First-principles data

HSE12 predicts that TiHf$_{2}$VO$_{8}$ (space group C222) ((100) biaxial strain, ε = +2%) has a largest spin moment on one atom of 0.885 μB.
DFT-r2SCAN predicts that beta-Cu$_{2}$As$_{2}$O$_{7}$ (+1.6% [001] uniaxial strain) has a largest spin moment on one atom of 0.704 μB, an energy relative to the unstrained cell of 0.601 meV/atom and a uniaxial stress, positive in tension of 1.177 GPa.
DFT-r2SCAN predicts that NaMnAsO$_{4}$ (space group I-4) (all spins aligned parallel) has a largest spin moment on one atom of 4.453 μB.
DFT-r2SCAN gives cubic perovskite TlNiF$_{3}$ ((110) biaxial strain, ε = +1%) a largest spin moment on one atom of 1.735 μB, an energy relative to the unstrained cell of 1.274 meV/atom and a mean in-plane stress, positive in tension of 1.480 GPa.
AM05 gives Cr2AgS4 (space group Fd-3m) (spins parallel) a largest spin moment on one atom of 2.777 μB.
DFT-PBEsol gives W$_{2}$RuCo$_{3}$ (space group R-3m) (remark: doubtful: two programs disagree under PBEsol) a largest spin moment on one atom of 0.189 μB.
DFT (LDA) predicts that Ca$_{2}$OsBiO$_{6}$ (space group R-3) ((0001) biaxial strain, ε = -3%) has a largest spin moment on one atom of 1.725 μB.
DFT-PBEsol predicts that CoRuF$_{6}$ (space group P312) has a largest spin moment on one atom of 2.706 μB.